Computed values

When ordered In0.5Ga0.5Sn2 [Immm] is calculated with r2SCAN, the reflectance at a wavelength of 450 nm is 85 %, the reflectance at a wavelength of 550 nm is 84 %, the reflectance at a wavelength of 633 nm is 84 % and the reflectance at a wavelength of 650 nm is 85 %.
We ran r2SCAN on Sr2Ir4SnSb3 [P-4m2] and found that its reflectance at a wavelength of 450 nm is 41 %, its reflectance at a wavelength of 550 nm is 48 %, its reflectance at a wavelength of 633 nm is 51 % and its reflectance at a wavelength of 650 nm is 52 %.
When Y2CoGe3 [Cm] is calculated with r2SCAN, the reflectance at a wavelength of 450 nm is 48 %, the reflectance at a wavelength of 550 nm is 51 %, the reflectance at a wavelength of 633 nm is 54 % and the reflectance at a wavelength of 650 nm is 54 %.
We ran r2SCAN on SrAg8In3 [R3m] and found that its reflectance at a wavelength of 450 nm is 68 %, its reflectance at a wavelength of 550 nm is 74 %, its reflectance at a wavelength of 633 nm is 75 % and its reflectance at a wavelength of 650 nm is 74 %.
We ran r2SCAN on Sc3Ni2Al4 [P-6] and found that its reflectance at a wavelength of 450 nm is 51 %, its reflectance at a wavelength of 550 nm is 57 %, its reflectance at a wavelength of 633 nm is 58 % and its reflectance at a wavelength of 650 nm is 58 %.
When La2PdPtAl2 [Pmc21] is calculated with r2SCAN, the reflectance at a wavelength of 450 nm is 49 %, the reflectance at a wavelength of 550 nm is 51 %, the reflectance at a wavelength of 633 nm is 53 % and the reflectance at a wavelength of 650 nm is 54 %.
When SmAu2Si2 [I4/mmm] is calculated with r2SCAN, the reflectance at a wavelength of 450 nm is 50 %, the reflectance at a wavelength of 550 nm is 49 %, the reflectance at a wavelength of 633 nm is 49 % and the reflectance at a wavelength of 650 nm is 49 %.
We ran r2SCAN on YNi2Ga5 [Immm] and found that its reflectance at a wavelength of 450 nm is 54 %, its reflectance at a wavelength of 550 nm is 57 %, its reflectance at a wavelength of 633 nm is 57 % and its reflectance at a wavelength of 650 nm is 57 %.
When Mg4PdZn2 [R-3m] is calculated with r2SCAN, the reflectance at a wavelength of 450 nm is 69 %, the reflectance at a wavelength of 550 nm is 67 %, the reflectance at a wavelength of 633 nm is 64 % and the reflectance at a wavelength of 650 nm is 64 %.
We ran r2SCAN on La3N2Cl [P6_3/mmc] and found that its reflectance at a wavelength of 450 nm is 15 %, its reflectance at a wavelength of 550 nm is 9 %, its reflectance at a wavelength of 633 nm is 39 % and its reflectance at a wavelength of 650 nm is 44 %.
We ran r2SCAN on Hf3NiAu2Al3 [P-62m] and found that its reflectance at a wavelength of 450 nm is 51 %, its reflectance at a wavelength of 550 nm is 54 %, its reflectance at a wavelength of 633 nm is 52 % and its reflectance at a wavelength of 650 nm is 52 %.
We ran r2SCAN on CoIr [P4/mmm] and found that its reflectance at a wavelength of 450 nm is 75 %, its reflectance at a wavelength of 550 nm is 77 %, its reflectance at a wavelength of 633 nm is 76 % and its reflectance at a wavelength of 650 nm is 76 %.